{"formula": "boron interstitial in the subsurface region of Al3Ti(110) (Al-terminated)", "case": "B areal density 1.4 nm⁻², energetically preferred site in the top 2.15 Å of the solid", "xc": "rev-vdW-DF2", "B z-coordinate relative to the top atoms of the clean slab (positive towards vacuum) [Å]": -2.49, "nearest-neighbor B–Al distance [Å]": 2.09, "nearest-neighbor B–Ti distance [Å]": 2.11, "net charge on boron (Bader partitioning) [e]": -2.71}